Relaxed structures from a DFT study of an Al vacancy near the interface of SiO2 on the polar faces of Al0.25Ga0.75N

They can include metastable forms and reference structures, such as a clean host or a free molecule. Learned potentials proposed many of the starting structures, and made any amorphous part.

A periodic cell (Al39Ga118H12N150O146Si66, net moment 3 μB), relaxed in HSE06:
531
Lattice="11.0371 11.4701 0 -11.9201 11.4701 0 0.8757 -0.6175 24.9292" pbc="T T T"
N 2.3 8.834 0.446
N -2.985 7.174 0.497
N -9.176 8.831 0.455
N -3.422 18.644 0.487
N -6.853 11.055 0.6
N 4.622 11.059 0.584
N -2.075 4.154 0.688
N 3.295 5.709 0.716
N 0.16 6.44 0.707
N -6.057 7.927 0.698
N 5.425 7.928 0.684
N -2.514 15.618 0.686
N -5.68 16.355 0.744
N 2.854 17.179 0.728
N -0.277 17.907 0.711
N -0.723 9.558 0.85
N 7.786 10.319 0.846
N 5.799 16.359 0.752
N -1.161 21.029 0.844
N -1.105 1.133 0.932
N 1.033 3.388 0.853
N -3.694 10.315 0.859
N -10.038 11.877 0.877
N 1.44 11.88 0.872
N -1.547 12.598 0.939
N -4.694 13.367 0.876
N 6.784 13.376 0.867
N 0.594 14.856 0.86
N -7.787 14.157 0.956
N 3.693 14.16 0.957
Ga -1.184 7.708 1.238
Ga -7.384 9.293 1.225
Ga 4.094 9.297 1.209
Ga -3.889 16.87 1.239
Ga -1.621 19.178 1.229
Ga -0.324 4.695 1.342
Ga -3.449 5.403 1.256
Ga 1.92 7.028 1.26
Ga -4.259 8.506 1.315
Ga 7.222 8.509 1.298
Al -10.423 10.058 1.285
Al 1.052 10.061 1.282
Ga 6.351 11.556 1.338
Ga -8.174 12.311 1.319
Ga 3.303 12.314 1.313
Ga -0.764 16.162 1.344
Ga 1.482 18.496 1.272
Ga -2.466 2.391 1.409
Ga 2.787 3.967 1.423
Al 5.019 6.167 1.367
Al -1.99 10.849 1.444
Al 9.492 10.853 1.429
Ga -5.126 11.548 1.36
Ga -2.907 13.858 1.412
Ga 2.347 15.436 1.433
Al 4.578 17.637 1.383
Al 0.594 1.65 1.462
Al 0.153 13.118 1.467
Ga -6.012 14.632 1.497
Ga 5.467 14.636 1.506
N -3.444 5.448 3.243
N 1.968 7.011 3.24
N -1.205 7.718 3.215
N 7.163 8.483 3.246
N -7.372 9.225 3.225
N 4.104 9.228 3.204
N 1.1 9.982 3.196
N -3.881 16.913 3.224
N -1.639 19.189 3.205
N 0.662 21.45 3.203
N 0.627 1.643 3.324
N -0.31 4.691 3.287
N 5.005 6.214 3.267
N -4.32 8.481 3.261
N -2.034 10.791 3.315
N 9.451 10.796 3.301
N -5.147 11.555 3.308
N 6.333 11.564 3.283
N -8.194 12.323 3.291
N 3.283 12.325 3.281
N 0.187 13.11 3.328
N -0.75 16.158 3.288
N 4.565 17.687 3.282
N 1.532 18.481 3.258
N 2.806 3.993 3.355
N -2.946 13.873 3.354
N 8.533 13.876 3.35
N -6.012 14.669 3.407
N 5.467 14.675 3.415
N 2.367 15.466 3.365
Al 5.419 7.99 3.836
Ga 1.029 3.437 3.943
Ga -2.087 4.21 3.925
Al 3.252 5.748 3.889
Ga 0.166 6.482 3.874
Ga -2.965 7.22 3.894
Al -6.056 7.986 3.867
Al 2.382 8.756 3.87
Ga -0.693 9.498 3.864
Ga -3.818 10.27 3.915
Ga 7.662 10.285 3.886
Ga -6.906 11.018 3.919
Ga 4.576 11.023 3.904
Ga -9.971 11.796 3.875
Ga 1.513 11.791 3.881
Ga -1.595 12.59 3.927
Ga 9.882 12.594 3.924
Ga -7.799 14.125 3.944
Ga 3.68 14.12 3.949
Ga 0.59 14.904 3.946
Ga -2.528 15.677 3.922
Al -5.595 16.439 3.897
Al 5.878 16.444 3.921
Al 2.821 17.216 3.91
Ga -0.275 17.949 3.872
Ga -3.4 18.683 3.867
Al 1.942 20.226 3.883
Ga -1.139 20.969 3.857
Ga -4.71 13.34 3.967
Ga 6.768 13.342 3.966
N 5.413 8.026 5.748
N 3.217 5.755 5.786
N 0.185 6.452 5.849
N -2.958 7.246 5.845
N -6.066 8.026 5.778
N 2.396 8.73 5.781
N -0.703 9.51 5.811
N 7.625 10.325 5.838
N -9.984 11.81 5.822
N 1.501 11.802 5.827
N -5.584 16.435 5.788
N 5.882 16.444 5.816
N 2.791 17.225 5.812
N -0.255 17.92 5.848
N -3.388 18.703 5.814
N 1.96 20.208 5.81
N -1.15 20.981 5.808
N 0.992 3.445 5.874
N -2.038 4.216 5.871
N -3.858 10.307 5.871
N -6.884 11.008 5.885
N 4.607 11.018 5.851
N -1.602 12.58 5.861
N 9.876 12.584 5.86
N -4.73 13.308 5.903
N 6.751 13.312 5.901
N -7.807 14.123 5.886
N 3.672 14.117 5.886
N 0.554 14.912 5.875
N -2.48 15.683 5.871
Ga 2.776 3.964 6.448
Al -0.297 4.7 6.449
Ga 5.005 6.248 6.415
Al 1.928 6.991 6.417
Ga 7.174 8.512 6.394
Al -7.338 9.253 6.445
Al 4.134 9.265 6.448
Ga -2.048 10.778 6.439
Ga 9.425 10.783 6.438
Ga -2.938 13.865 6.449
Al -0.736 16.163 6.446
Al 1.487 18.45 6.416
Ga -1.62 19.21 6.448
Ga 0.61 21.501 6.446
Ga 0.613 1.624 6.463
Ga -3.401 5.464 6.513
Ga -1.177 7.742 6.452
Ga -4.306 8.505 6.491
Ga 1.066 10.018 6.46
Al -5.157 11.555 6.477
Al 6.319 11.557 6.472
Ga -8.224 12.313 6.473
Ga 3.267 12.3 6.485
Ga 0.178 13.087 6.461
Ga 8.538 13.869 6.453
Ga -6.022 14.66 6.479
Ga 5.453 14.657 6.484
Ga 2.34 15.425 6.451
Ga -3.843 16.934 6.504
Ga 4.569 17.717 6.497
N -0.3 4.673 8.334
N 1.928 6.97 8.331
N 7.419 8.551 8.307
N 4.095 9.325 8.276
N -0.736 16.134 8.332
N 1.491 18.431 8.321
N 0.644 1.58 8.408
N 2.796 3.913 8.387
N 5.008 5.959 8.35
N -1.212 7.765 8.399
N -7.304 9.231 8.36
N 1.046 10.081 8.427
N -2.054 10.766 8.375
N 9.443 10.781 8.38
N -5.166 11.573 8.374
N 6.316 11.584 8.374
N -8.253 12.356 8.432
N 3.23 12.372 8.439
N 0.201 13.048 8.404
N -2.945 13.852 8.37
N 8.532 13.86 8.373
N -6.051 14.684 8.441
N 5.422 14.703 8.44
N 2.367 15.394 8.387
N -1.634 19.235 8.401
N 0.619 21.563 8.413
N -3.448 5.445 8.465
N -4.35 8.479 8.457
N -3.88 16.906 8.47
N 4.618 17.717 8.493
Ga 0.117 6.471 8.933
Ga 2.44 8.773 8.92
Al -7.809 14.149 8.934
Al 3.674 14.149 8.933
Ga -0.314 17.926 8.927
Ga 1.937 20.232 8.904
Ga 1.02 3.392 9.025
Ga -2.067 4.171 9.011
Ga 3.235 5.687 9.034
Ga -3.827 10.278 8.992
Ga 7.653 10.329 9.007
Ga -6.923 11.039 9.014
Ga 4.557 10.987 9.008
Al -9.974 11.839 9.03
Al 1.51 11.831 9.01
Ga -1.612 12.566 8.957
Ga 9.866 12.583 8.966
Ga -4.709 13.364 9.015
Ga 6.758 13.381 9.017
Ga 0.594 14.856 9.025
Ga -2.494 15.624 9.011
Ga 2.837 17.153 9.025
Ga -2.971 7.238 9.099
Al -6.059 8.007 9.145
Ga -0.715 9.533 9.051
Al 5.877 16.422 9.133
Ga -3.38 18.673 9.123
Ga -1.15 21.009 9.064
Al -5.56 16.381 9.166
N -7.84 14.196 10.775
N 3.642 14.198 10.776
N 1.911 20.159 10.841
N -2.047 4.112 10.922
N 0.161 6.496 10.859
N 2.375 8.709 10.885
N -3.799 10.293 10.91
N 7.675 10.277 10.922
N -1.632 12.587 10.861
N 9.852 12.587 10.872
N -2.493 15.578 10.925
N -0.289 17.956 10.852
N 0.988 3.317 10.97
N 3.214 5.74 11.018
N -2.952 7.242 11.041
N -6.958 11.022 11.006
N 4.522 11.012 11.022
N -9.945 11.855 10.982
N 1.525 11.856 10.965
N -4.672 13.384 10.964
N 6.812 13.378 10.967
N 0.545 14.78 10.973
N 2.76 17.192 11.01
N -6.142 8.079 11.137
N -0.683 9.575 11.053
N -5.614 16.406 11.12
N 5.871 16.401 11.097
N -3.4 18.709 11.055
N -1.105 21.049 11.067
Al 1.88 6.973 11.174
Al 1.433 18.422 11.16
Ga 3.333 12.455 11.411
Al 0.543 1.55 11.541
Ga -0.285 4.681 11.517
Ga -10.313 10.046 11.546
Ga 1.129 10.054 11.494
Ga -2.063 10.836 11.525
Ga 9.423 10.836 11.537
Ga -5.137 11.581 11.511
Ga 6.331 11.583 11.525
Ga -8.14 12.461 11.457
Al 0.094 13.011 11.536
Al -2.903 13.837 11.54
Al 8.576 13.846 11.54
Ga -0.724 16.142 11.517
Ga 2.737 3.893 11.643
Ga -6.106 14.539 11.587
Ga 5.38 14.55 11.582
Ga 2.303 15.36 11.646
Ga -3.321 5.408 11.664
Ga -1.156 7.737 11.729
Ga -4.268 8.543 11.678
Al -7.544 9.33 11.651
Ga -3.759 16.871 11.678
Ga -1.58 19.207 11.733
N 5.323 8.098 11.777
Ga 7.268 8.555 11.764
Al 3.88 9.403 11.802
Ga 4.529 17.686 11.796
Ga 4.944 6.147 11.912
O -6.838 13.494 13.046
O 4.685 13.499 13.042
O -8.789 9.711 13.105
O 0.251 1.003 13.17
H 2.794 3.82 13.17
H -0.947 7.855 13.247
O 2.69 9.76 13.187
O -0.215 12.417 13.15
O -2.605 13.614 13.231
O 8.88 13.64 13.233
H 2.347 15.257 13.17
O -0.546 16.629 13.249
O -0.097 5.145 13.255
O -4.995 11.411 13.281
O 6.497 11.35 13.287
H -1.372 19.315 13.251
O -2.778 5.264 13.379
O -3.964 8.932 13.444
O -3.229 16.728 13.391
O 7.668 8.93 13.508
O 4.532 17.538 13.625
O 4.943 5.904 13.724
O -2.408 11.053 13.715
O 9.105 11.088 13.708
Si -1.624 12.558 13.936
Si 9.87 12.596 13.94
Si -3.991 10.424 14.029
Si 7.546 10.431 14.056
Si -1.393 5.242 14.192
Si -1.836 16.716 14.195
Si 4.789 13.763 14.648
O 3.314 7.691 14.656
Si -8.477 9.279 14.691
Si 3.038 9.273 14.738
Si -6.709 13.77 14.654
O 2.836 19.171 14.68
O -5.517 14.886 14.802
O 5.956 14.904 14.81
O -7.104 10.065 14.932
Si 4.116 6.329 15.039
O 4.431 10.024 14.979
Si 3.704 17.828 14.974
O 3.31 14.189 15.15
O -1.3 4.016 15.237
O -1.382 6.554 15.18
O -8.177 14.232 15.155
O -1.738 15.48 15.225
O 2.565 16.695 15.239
O -1.833 18.027 15.181
O 2.935 5.251 15.34
O -0.854 1.473 15.483
O -1.283 12.934 15.467
O -4.565 10.495 15.551
O 6.967 10.514 15.573
O -6.326 12.501 15.563
O 5.189 12.494 15.551
O 1.161 3.213 15.726
O 0.732 14.696 15.683
O -9.616 9.556 15.808
Si 2.263 15.215 15.821
Si 2.683 3.744 15.872
O -3.712 5.586 15.917
O 1.917 9.53 15.871
Si -6.109 10.935 15.859
Si 5.416 10.936 15.875
O -4.167 17.062 15.915
Si -0.409 2.954 16.027
Si -0.835 14.418 16.002
Si -4.785 15.545 16.094
Si 6.697 15.546 16.102
O -6.421 6.559 16.34
Si -2.519 6.665 16.303
Si -2.971 18.137 16.305
O 5.034 6.562 16.392
O -2.827 8.26 16.54
O 8.636 8.26 16.553
O -0.545 9.646 16.66
O -1.012 21.131 16.671
O -3.76 14.488 16.755
O 7.711 14.477 16.764
Si 0.975 9.386 17.194
O -5.977 15.727 17.18
O 5.509 15.736 17.19
Si 0.521 20.868 17.164
O 2.987 3.749 17.438
Si -1.992 9.388 17.365
Si 9.466 9.39 17.382
O -6.575 10.588 17.358
O 4.96 10.606 17.379
O 2.546 15.261 17.389
O -0.85 3.049 17.593
O -2.859 10.735 17.639
O -1.273 14.512 17.57
Si 5.597 5.744 17.71
O 8.602 10.735 17.676
Si 5.157 17.234 17.682
O -2.004 6.175 17.759
O -2.447 17.64 17.754
O 1.078 7.931 17.942
O 0.636 19.413 17.915
Si -2.4 2.963 18.102
Si -2.823 14.43 18.085
O -10.04 10.54 18.231
O 1.427 10.536 18.261
O -4.553 6.285 18.508
O 6.93 6.258 18.527
Si 2.693 16.082 18.748
O 3.949 17.109 18.737
Si 3.133 4.594 18.785
O 4.4 5.606 18.774
Si -3.044 5.78 18.937
O -1.582 8.918 18.863
Si -6.534 11.022 18.913
Si 4.954 11.028 18.936
O -3.018 13.051 18.878
O 8.45 13.058 18.906
Si -3.473 17.236 18.941
O -2.043 20.376 18.874
O 1.835 5.536 18.99
Si -3.436 11.505 18.966
Si 8.04 11.51 19.007
O 1.388 17.014 18.964
O -2.889 4.168 19.084
O -7.421 12.367 19.126
O 4.054 12.368 19.128
O -3.303 15.626 19.083
O -5.008 11.408 19.179
O 6.471 11.414 19.248
Si 1.39 7.059 19.298
Si 0.95 18.538 19.271
O -7.016 9.735 19.794
O 4.451 9.734 19.797
Si -10.225 11.09 19.758
Si 1.247 11.098 19.782
O 2.946 14.904 19.811
O 3.381 3.426 19.858
O 2.111 1.166 19.972
O 2.618 7.806 20.03
O 1.669 12.644 19.983
O 2.183 19.278 20.003
Si -8.331 13.316 20.094
Si 3.148 13.329 20.086
Si -1.515 9.843 20.2
Si 9.969 9.837 20.205
O -0.283 10.875 20.212
O 11.204 10.865 20.184
O -2.566 6.5 20.295
O 0.107 6.883 20.292
O -2.813 10.781 20.276
O 8.68 10.785 20.307
O -2.994 17.961 20.296
O -0.326 18.36 20.276
Si -8.197 9.1 20.713
Si 3.277 9.106 20.727
O -9.327 10.251 20.801
O 2.149 10.258 20.821
Si -1.287 7.125 21.067
Si -1.714 18.593 21.063
O -1.427 8.717 21.333
O -1.849 20.183 21.338
O -7.575 13.346 21.514
O 3.906 13.373 21.507
O -6.116 11.212 22.105
O 5.349 11.223 22.099
O -7.834 8.652 22.238
O 3.647 8.664 22.251
O -1.38 6.463 22.574
Si -6.666 12.621 22.607
Si 4.805 12.636 22.602
O -1.809 17.929 22.57
O 5.363 4.197 23.224
O -5.331 8.631 23.177
O 6.158 8.633 23.162
O 4.923 15.675 23.232
O 0.003 4.284 23.29
O 2.765 4.705 23.343
O 1.566 7.311 23.252
O -0.436 15.748 23.291
O 1.131 18.773 23.256
O -1.261 1.921 23.384
O -2.693 4.1 23.392
O -4.077 6.254 23.41
O -5.48 13.409 23.383
O -1.707 13.384 23.384
O 5.995 13.416 23.381
O -3.132 15.567 23.391
O 2.326 16.166 23.353
O -4.511 17.725 23.398
O 1.56 0.867 23.515
O 4.688 6.61 23.545
Ga -5.45 10.368 23.542
Ga 6.024 10.37 23.526
O 1.109 12.343 23.515
O -2.748 8.328 23.583
O 8.74 8.329 23.573
Si 2.705 8.38 23.559
O -1.137 10.342 23.646
O 10.342 10.35 23.637
O -3.709 10.902 23.593
O 7.767 10.902 23.581
O 4.237 18.083 23.559
Si 2.273 19.841 23.556
Ga 1.202 5.57 23.683
Si -2.522 6.744 23.689
O -9.453 9.855 23.684
O 2.013 9.862 23.684
O -7.781 12.112 23.747
O 3.686 12.128 23.738
Ga -4.896 15.184 23.724
Ga 6.582 15.19 23.732
Ga 0.764 17.033 23.686
Si -2.956 18.214 23.678
Si -1.263 3.463 23.801
Si 4.215 5.076 23.844
Si 6.159 7.233 23.838
Si -1.703 14.927 23.799
Ga -0.189 0.593 23.883
Si -5.325 7.232 23.853
Ga -0.635 12.057 23.888
Si 3.772 16.546 23.857
Si -2.609 9.85 24.021
Si 8.871 9.854 24.009
Si -9.192 11.405 24.048
Si 2.28 11.413 24.046
H 1.934 2.75 24.759
H 0.095 9.041 24.761
H -3.853 12.715 24.782
H 7.623 12.735 24.773
H 1.498 14.217 24.766
H -0.335 20.511 24.754
H -6.817 13.573 24.873
H 4.665 13.583 24.874
